Calculated properties

Q: What does PBEsol give for CoCuSn3 (P63mc)?
A: The density of states within about 0.2 eV of the Fermi energy is 0.403 states/eV per atom.

Task: estimate the WC result for TiMn2 (Fd-3m) (up-up-down-down spin configuration).
Answer: density of states within about 0.2 eV of the Fermi energy 1.602 states/eV per atom and maximum atom-resolved spin moment 0.000 μB

Task: estimate the OFR2 result for Ti3CoPt2Si3 (P3m1) ((0001)-plane biaxial strain: +1%).
Answer: density of states within about 0.2 eV of the Fermi energy 0.567 states/eV per atom

Q: What does BEEF-vdW give for CdGa3 (Cmmm) (uniaxial strain ∥ [010]: -2%)?
A: The density of states within about 0.2 eV of the Fermi energy is 0.408 states/eV per atom and the uniaxial normal stress (compression negative) is -0.521 GPa.